DFT results

| Crystal | Symmetry | Functional | V/N [Å^3/atom] |
|---|---|---|---|
| CsZn2Br5 | P21/m | r²SCAN+rVV10 | 32.0 |
| hexagonal Gd3AgGeS7 | P6_3 | r2SCAN meta-GGA | 21.3 |